zinc-blende GaSb (F-43m), (110) surface, 13.0 Å film
functional: PET-OMat-S (machine-learned potential)
surface energy: 0.4 J/m²

GeSc2SeTe3 (Imm2), (100) surface, 8.7 Å thick layer
functional: BLYP
remark: doubtful: it includes the strain energy of another functional's geometry
surface energy: 0.0 J/m²

MnP-type ZrTe (Pnma), (001) surface, 14.1 Å film
functional: DFT-PBE
surface energy: 1.0 J/m²

PbCdSeTe (R3m), (11-20) surface, 6.5 Å film
functional: DFT-PBE
surface energy: 0.2 J/m²

FePd (P63/mmc), (10-10) surface, 7.0 Å film
functional: MACE-MPA-0 (machine-learned potential)
surface energy: 1.5 J/m²

α-cadmium sulphate, (100) surface, 9.9 Å thick layer
functional: SevenNet-l3i5 (machine-learned potential)
surface energy: 0.3 J/m²

ordered Cd0.6Zn0.4S0.6Se0.4 (R3m), (11-20) surface, 4.0 Å thick layer
functional: PET-MAD-S 1.6+D3(BJ) (machine-learned potential)
surface energy: 0.5 J/m²

Pb3SSeTe (P3m1), (11-20) surface, 8.9 Å film
functional: DFT-PBE
surface energy: 0.2 J/m²

Mg2ZnSi2 (P2/c), (001) surface, 10.0 Å film
functional: DFT-r2SCAN
surface energy: 0.8 J/m²

CdNa (Pmmn), (010) surface, 5.2 Å thick layer
functional: DFT (LDA)
surface energy: 0.5 J/m²

sanmartinite (zinc tungstate), (001) surface, 10.0 Å thick layer
functional: vdW-DF
surface energy: 0.9 J/m²

Si2TaTi (Immm), (100) surface, 7.1 Å thick layer
functional: DFT-PBEsol
surface energy: 2.2 J/m²